DFT results

- tantalum carbide Ta2C (P-3m1), N interstitial migration: r2SCAN+rVV10 on rescaled r2SCAN geometries (remark: not checked against measurements) migration barrier for diffusion in three dimensions (without zero-point energy) 4.03 eV, migration barrier for diffusion in three dimensions (with zero-point energy from r2SCAN) 4.01 eV
- Zr (P63/mmc), F interstitial migration: r2SCAN+rVV10 on rescaled r2SCAN geometries (remark: not checked against measurements) migration barrier for diffusion in three dimensions (without zero-point energy) 1.38 eV, migration barrier for diffusion in three dimensions (with zero-point energy from r2SCAN) 1.38 eV
- Ta2AlC (P63/mmc), Cl migration by the interstitial mechanism: r2SCAN (remark: not checked against measurements) migration barrier for diffusion in three dimensions (without zero-point energy) 6.48 eV, migration barrier for diffusion in three dimensions (with zero-point energy) 6.49 eV
- Ta (Im-3m), Ar interstitial migration: PBEsol on rescaled r2SCAN geometries (remark: not checked against measurements) migration barrier for diffusion in three dimensions (without zero-point energy) 0.65 eV, migration barrier for diffusion in three dimensions (with zero-point energy from r2SCAN) 0.64 eV
- niobium nitride NbN (P-6m2), F interstitial migration: r2SCAN+rVV10 on rescaled r2SCAN geometries (remark: not checked against measurements) migration barrier for diffusion in three dimensions (without zero-point energy) 4.43 eV, migration barrier for diffusion in three dimensions (with zero-point energy from r2SCAN) 4.38 eV
- TiAl intermetallic (P4/mmm), He interstitial migration: r2SCAN (remark: not checked against measurements; run without spin, though r2SCAN would give the crystal moments) migration barrier for diffusion in three dimensions (without zero-point energy) 0.29 eV, migration barrier for diffusion in three dimensions (with zero-point energy) 0.26 eV
- Ta5N6 (P63/mcm), C migration by the interstitial mechanism, at rest C takes a site of N and pushes that atom out: PBEsol on rescaled r2SCAN geometries (remark: not checked against measurements; the real crystal is probably full of vacancies, unlike this ideal one) migration barrier for diffusion in three dimensions (without zero-point energy) 3.70 eV, migration barrier for diffusion in three dimensions (with zero-point energy from r2SCAN) 3.68 eV
- Fe (Im-3m), Cl interstitial migration, ferromagnetic state: r2SCAN on rescaled RPBE geometries (remark: not checked against measurements; the small cell strains the interstitial, raising its energy; the small cell strains the saddle, raising its energy; this functional tends to overestimate metals' moments) migration barrier for diffusion in three dimensions (without zero-point energy) 0.41 eV, migration barrier for diffusion in three dimensions (with zero-point energy from RPBE) 0.40 eV